DFT results

Br₂FGa (#52) / r2SCAN+rVV10 / energy separation between the two highest valence bands: 0.00 eV
Al₂Ga₂GeO₈ (#12) / r2SCAN / energy separation between the two highest valence bands: 0.24 eV
Ag2SeO4 (I-42m) / r2SCAN / energy separation between the two highest valence bands: 1.19 eV
OS₂Sr₃ (#164) / r2SCAN / energy separation between the two highest valence bands: 0.00 eV
CsH (#63) / r2SCAN+rVV10 / energy separation between the two highest valence bands: 0.00 eV
CuLi₂NbS₄ (#31) / r2SCAN / energy separation between the two highest valence bands: 0.00 eV
BeCuRbSe₂ (#67) / r2SCAN / energy separation between the two highest valence bands: 0.90 eV
Na₂O₆PtTe (#163) / r2SCAN / energy separation between the two highest valence bands: 0.00 eV
HfPtSi (#216) / r2SCAN / energy separation between the two highest valence bands: 0.00 eV
C₁₂H₆CdF₂N₂O₄ (#15) / r2SCAN+rVV10 / energy separation between the two highest valence bands: 0.00 eV
C₁₄H₈Br₂O₂ (#18) / r2SCAN+rVV10 / energy separation between the two highest valence bands: 0.00 eV
Ba₂HoO₆Ta (#87) / r2SCAN / energy separation between the two highest valence bands: 0.00 eV